DFT results

Within r2SCAN meta-GGA, the (001) surface plane of Ta$_{5}$Rh intermetallic in Cmmm, No. 65 is found to have a r2SCAN molecular adsorption energy of H$_{2}$O of -1.10 eV.
Within G0W0 with spin-orbit coupling, the indium zirconium selenide In$_{2}$ZrSe$_{3}$ in P2$_{1}$/m, No. 11 is found to have a calculated energy band gap of 0.56 eV.